Computed values

Sc7Hf16VN16 (Fmmm), no spin by r²SCAN -> formation energy per atom -1.55 eV/atom
Cd2ZnSe3 (Imm2) by the study of doping limits (r2SCAN+rVV10, against HSE06's band edges) -> n-type dopability limit below the conduction-band minimum (CBM) -0.62 eV, p-type doping limit above the VBM -0.29 eV